orthorhombic dicalcium germanide [Pnma] was studied in r²SCAN, where its electron DOS mass m_de equals 0.40 m0, its electron effective density of states (Nc) at 300 K equals 6.5e+18 cm^-3, its gap to the next-higher conduction band equals 0.58 eV, its m_h equals 0.47 m0, its density-of-states mass m_d* for holes equals 0.84 m0 and its N_v at 300 K equals 1.9e+19 cm^-3.

Within HSE, orthorhombic SrF3 [Cmcm] is found to have a calculated smallest direct gap of 3.34 eV.

monoclinic Ta2Co3Ni2 [C2/m] was studied in r²SCAN, where its C11 equals 329 GPa, its C12 equals 172 GPa, its C13 equals 98.6 GPa, its C22 equals 284 GPa, its C23 equals 171 GPa and its C33 equals 251 GPa.

Within r²SCAN+rVV10, monoclinic PdSnTe3 [C2/m] is found to have a shear modulus μ of 12.4 GPa, an elastic modulus of 32.0 GPa, a Poisson ratio of 0.29, a calculated density of 6.20 g/cm^3, a K of 22.1 GPa and a universal anisotropy index A^U of 2.1.

Within r²SCAN, BaBe2Ge2O7 [Pmn21] is found to have an average QTAIM atomic volume of Ba of 24.1 Å^3, an average QTAIM atomic volume of Be of 1.4 Å^3, an average QTAIM atomic volume of Ge of 7.5 Å^3 and an average QTAIM atomic volume of O of 14.3 Å^3.

Within r²SCAN, cubic TiCu4Zn [F-43m] is found to have a d_NN(Cu–Cu) of 2.38 Å, a minimum Cu–Zn interatomic distance of 2.80 Å and a minimum Ti–Cu interatomic distance of 2.80 Å.

Within r²SCAN, monoclinic La2IrCu [P2_1/m] is found to have an electric field gradient (EFG) V_zz at copper nuclei of 4.73 ×10²¹ V/m², a quadrupole asymmetry parameter for copper of 0.50, a magnitude of C_Q(Cu) of 25.2 MHz and a highest zero-field quadrupole resonance frequency of the Cu nuclei of 13.1 MHz.

monoclinic K5NaH6 [C2/m] was studied in r²SCAN, where its b-axis hole mass m_h,b equals 3.5 m0, its hole effective mass at 7° from [10−1] equals 3.8 m0 and its hole effective mass at 7° from [101] equals 4.8 m0.

tetragonal VNi9Al2 [P4/mmm] was studied in r²SCAN, where its shear modulus μ equals 108 GPa, its elastic modulus equals 277 GPa, its Poisson ratio equals 0.29, its calculated density equals 8.04 g/cm^3, its K equals 216 GPa and its universal anisotropy index A^U equals 0.94.

Within r²SCAN+rVV10, orthorhombic Rb3AlBi2 [Ibam] is found to have a m_e* of 0.11 m0.

Within r²SCAN shifted to the HSE06 gap, P-phase NaNbO3 [Pbcm] is found to have a refractive index n (λ → ∞) of 2.15, an ε_∞ of 4.61, a real refractive index (589 nm) of 2.22, a Δn (long-wavelength limit) of 0.064, a birefringence Δn at 589 nm of 0.078 and a constringence of 21.

monoclinic SrTiOsO6 [C2] was studied in HSE, where its calculated E_g equals 1.7 eV.